Calculated properties

At the PBEsol level, In4NP2As in R3m (at 4 GPa) shows a mean density of states in a window of roughly ±0.2 eV centred on EF of 0.083 states/eV per atom.

According to mBEEF, ZnHf2N in R-3m has a mean density of states in a window of roughly ±0.2 eV centred on EF of 0.367 states/eV per atom and a ⟨vF⟩ of 4.883 10⁵ m/s.

According to PBEsol, VTiSi in P4/nmm has a mean density of states in a window of roughly ±0.2 eV centred on EF of 0.517 states/eV per atom.

At the PBEsol level, GaRhHf4 in P4/mmm shows a mean density of states in a window of roughly ±0.2 eV centred on EF of 0.576 states/eV per atom, a free-carrier plasma energy averaged over all directions of 4.201 eV, a ħω_p,ab of 4.717 eV, a ħω_p,c of 2.904 eV, a direction-averaged ρλ of 14.25 10⁻¹⁶ Ω m² and a resistivity–mean free path product in the basal plane of 11.46 10⁻¹⁶ Ω m².